{"compound": "K3Sb (tripotassium antimonide)", "space_group": "P6_3/mmc", "method": "r2SCAN", "density ρ [g/cm^3]": 2.307, "nearest-neighbor distance averaged over all atoms [Å]": 3.545, "cell length a [Å]": 6.074, "lattice parameter c [Å]": 10.77, "mean first-shell distance at the K site [Å]": 3.854, "observed": "density 2.35 g/cm³ (Na3As type), a = 6.037, c = 10.716 Å (hexagonal)"}